First-principles data

1. interstitial H near the interface of nitrided SiO2 on 4H-SiC(11-20), 5.3 Å into the 4H-SiC from interface 2, bonded to 1 C + 1 Si at charge +1, bonded to 4 Si at charge -1: r2SCAN (remark: one site in one model; a metastable level in HSE06; its depth differs with its charge; the same calculation in HSE06 missed its lab check) transition level above valence band of 4H-SiC (0/-1) 0.84 eV